crystal & symmetry & functional & remark & result \\
\hline
Pt3S8 & R-3 & vdW-DF2 & - & D(E) averaged from about 0.4 eV below to about 0.4 eV above EF 0.557 states/eV per atom \\
rhombohedral CsZn₂BO₃Cl₂ & R32 & HSE06 & - & cell parameter a 4.999 Å; cell length c 29.19 Å; ρ 3.102 g/cm3; mean distance to the closest neighbouring atom 1.935 Å; d_min(Cs–first shell) 3.447 Å; maximum first-shell bond length around cesium 3.447 Å \\
tetragonal Ti₂InSi & P4/mmm & rVV10 & - & D(E) averaged from about 0.2 eV below to about 0.2 eV above EF 0.596 states/eV per atom \\
orthorhombic TaGa & Cmcm & HSE06 & without LO-TO splitting & top zone-centre optical mode 304 cm⁻¹ \\